| Crystal | Symmetry | Case | Functional | Result |
|---|---|---|---|---|
| Bi13O20 | I23 | - | r2SCAN | shear modulus of elasticity 33 GPa; tensile modulus 83 GPa |
| ScMoSi | P-62m | (20-21) surface | r2SCAN | E_surf 1.96 J m-2 |
| HgCd2Te2S | Cmc21 | - | HSE06 with spin-orbit coupling where it matters, averaged at 300 K, over all directions | average hole effective mass (HSE06) 0.72 mₑ |
| Mg7Pt2Au2 | I4/mmm | (001) surface | r2SCAN | E_surf 0.75 J m-2 |